Computed values

the gallium fluoride GaF3 (space group Pm-3m) was studied in r²SCAN, where its NN Ga–F separation equals 1.88 Å.
the niobium molybdenum silicide NbMoSi (space group P-62m) was studied in r²SCAN, where its NN Mo–Si separation equals 2.45 Å and its NN Nb–Si separation equals 2.69 Å.
Bi2MnRhO8 (space group Cmmm) was studied in r²SCAN, where its NN Mn–O separation equals 1.93 Å, its NN Rh–O separation equals 1.98 Å and its NN Bi–O separation equals 2.13 Å.
Within r2SCAN+rVV10, Cs2Np2VSe6 (space group C2/m) is found to have a NN V–Se separation of 2.69 Å, a NN Np–Se separation of 2.83 Å and a NN Cs–Se separation of 3.56 Å.